First-principles data

1. YNiSb [F-43m]: PBE0 computed least direct gap 2.08 eV
2. KBH4 [P42/nmc, No. 137]: hybrid DFT (HSE06) energy of formation -0.42 eV/atom; vs observed: KBH4 (Fm-3m): formation enthalpy -227.4 kJ/mol (298 K)